Computed values

Calculations on BaSrTi2O6 in I4mm with rev-vdW-DF2 yield an effective mass of electrons of 0.60 m0.

With PW91, we obtain for Cd2TeS in P-4m2 an effective mass of electrons of 0.06 m0.

With DFT (PBEsol), we obtain for octalithium stannate in R-3 (+1% isotropic strain within the (10-10) plane) an effective mass of electrons of 0.59 m0.

With DFT (r2SCAN), we obtain for RbMg2AsSe in I-4m2 (lattice parameters set to RbCd2AsSe values) an effective mass of electrons of 0.17 m0.

With DFT (PBEsol), we obtain for a 2D form of WMoSe4 (in-plane εxx = εyy = +2%) an effective mass of electrons of 0.39 m0.

Calculations on Ga4AlP2As3 in I-4m2 with DFT (PBEsol) yield an effective mass of electrons of 0.08 m0.

Calculations on Mg2Zn3S4Se in R3m (+1.5% biaxial strain in the (0001) plane) with DFT (PBE) yield an effective mass of electrons of 0.18 m0.

With LAK, we obtain for Ca2PbCl6 in P-3m1 an effective mass of electrons of 0.83 m0.

With DFT-LDA, we obtain for Ga3AlAs4 in Pm (+1.5% shear strain between [001] and [100]) an effective mass of electrons of 0.06 m0.

With DFT (PBE), we obtain for Na4TeO5 in P-1 (P = 4 GPa) an effective mass of electrons of 0.45 m0.

With DFT (r2SCAN), we obtain for alpha-lead(II) oxide an effective mass of electrons of 0.32 m0.

Calculations on MgZn3O4 in Cm with DFT (PBEsol) yield an effective mass of electrons of 0.20 m0.

With DFT (PBE), we obtain for TiSnGe2O8 in Cmmm an effective mass of electrons of 0.79 m0.

Calculations on Zn4S3O in Cm (-2.4% biaxial strain in the (010) plane) with PBE+D3(BJ) yield an effective mass of electrons of 0.19 m0.

Calculations on GeSc2Se2Te2 in I-4m2 (+2% isotropic strain within the (001) plane) with DFT (PBE) yield an effective mass of electrons of 0.52 m0.

With DFT (PBEsol), we obtain for GaAl3O6 in Cm an effective mass of electrons of 0.35 m0.

With SCAN, we obtain for Sc2In2AlN5 in I4mm an effective mass of electrons of 0.32 m0.

Calculations on cubic perovskite cesium cadmium bromide in Pm-3m (lattice parameters set to CsGeBr3 values) with DFT-LDA yield an effective mass of electrons of 0.14 m0.

Calculations on cesium bromide in Fm-3m (lattice parameters set to CsCl values) with DFT-LDA yield an effective mass of electrons of 0.33 m0.

Calculations on Sc3Ga2AlN6 in Cm (+1.6% biaxial strain in the (100) plane, other dimensions held) with AM05 yield an effective mass of electrons of 0.31 m0.

Calculations on K2AgBi in Cmcm (+0.75% [100] uniaxial strain) with GLLB-SC yield an effective mass of electrons of 0.21 m0.

With DFT (PBEsol), we obtain for Li2NbBiO6 in R3 (-2.4% strain along the [1-100] axis, no transverse cell relaxation) an effective mass of electrons of 0.61 m0.

With DFT (PBE), we obtain for Ga2B2N3As in Pmm2 an effective mass of electrons of 0.54 m0.

Calculations on Al2SeS in R3m with PBE+D3(BJ) yield an effective mass of electrons of 0.47 m0.

With DFT (PBE), we obtain for rhombohedral KNbO3 in R3m (+1.6% biaxial strain in the (0001) plane, other dimensions held) an effective mass of electrons of 1.38 m0.

With DFT-LDA, we obtain for TiSnS4 in P-3m1 (remark: doubtful: the gap is so narrow that the bands may be inverted) an effective mass of electrons of 0.63 m0.

With DFT (PBE), we obtain for hafnium titanate in Pmn2_1 (under +1.12% shear between [001] and [010]) an effective mass of electrons of 1.09 m0.

Calculations on In2GaAlO6 in R3 (+0.5% isotropic strain within the (11-20) plane) with DFT (PBEsol) yield an effective mass of electrons of 0.22 m0.

Calculations on Ti2N2O in Cmc2_1 (+2% strain along the [100] axis, no transverse cell relaxation) with LDA+U (remark: doubtful: the k-points may have missed a band edge, or a crossing of bands) yield an effective mass of electrons of 0.93 m0.

Calculations on K3AgCr2O8 in P-3m1 with DFT (PBEsol) yield an effective mass of electrons of 2.48 m0.

Calculations on Sc3InAlN5 in R3m (+2% strain along the [1-100] axis, no transverse cell relaxation) with DFT (PBE) (remark: doubtful) yield an effective mass of electrons of 0.48 m0.

With rev-vdW-DF2, we obtain for BiSbSe2Te in P2/m an effective mass of electrons of 0.11 m0.